MPB, on r2SCAN with the gap of HSE06 gives Ruddlesden–Popper Ba3Sn2O7 a minimum pitch between two waveguides at 633 nm of 1137 nm.

MPB, on r2SCAN with the gap of HSE06 gives orthorhombic KTaB2O6 (space group #31) a minimum pitch between two waveguides at 633 nm of 1739 nm.

MPB, on r2SCAN with the gap of HSE06 gives tetragonal NaTaO3 a minimum pitch between two waveguides at 633 nm of 1010 nm.

MPB, on r2SCAN with the gap of HSE06 predicts that rhombohedral ordered Ba1.5Sr0.5ZnWO6 (space group #160) has a minimum pitch between two waveguides at 633 nm of 982 nm.